InGaZnO4 (amorphous, quench rate = 3 K/ps), Ga atom (neighbours O at 1.84, 1.86, 1.86 and 1.88 Å; nearest metal Zn at 2.96 Å; 2.57 Å from the defect) at interstitial H (charge 0; as H on metal; nearest metals Zn at 1.7 Å, In at 2.4 Å, Ga at 2.5 Å, Ga at 2.6 Å and In at 3.0 Å) by LAK on r2SCAN geometries (remark: a learned potential made the glass; this form is never the stable one in HSE06) -> spin-up minus spin-down s-electron count in the atomic PAW sphere -0.002 electrons, atomic p spin population (PAW sphere) -0.003 electrons, d spin density integrated over the atom's PAW sphere 0.000 electrons